Computed values

Formula & Case & Functional & Remark & Result \\
\hline
a-InGaZnO4 & Zn atom (bonded to 5 O at 2.04 to 2.20 Å), defect-free, quenched sample 5 & HSE06 on r2SCAN geometries & such values missed their lab check; a learned potential made the glass & C_Q (e²qQ/h) of ⁶⁷Zn 11.1 MHz \\
amorphous SiO2 with 4.1 OH per nm² & reaction [C4H9O3P]H* + Hf(MeCp)2Me(OMe) → [C4H9O3P]Hf(MeCp)2(OMe)* + CH4 (Hf(MeCp)2Me(OMe) = methoxo(methyl)bis(methylcyclopentadienyl)hafnium) at a full inhibitor layer of butylphosphonic acid (bound by BuPO3H2 + OH* → PC4H10O3* + H2O; 3.4 per nm²), 1.45 nm² cell & r2SCAN+rVV10 & one patch of a glass that a learned potential made; the slab has a lower form & reacting H-C distance at the transition state 2.07 Å; reacting Hf-O distance at the transition state 3.12 Å; reacting O-H distance at the transition state 0.98 Å; reacting Hf-C distance at the transition state 2.32 Å \\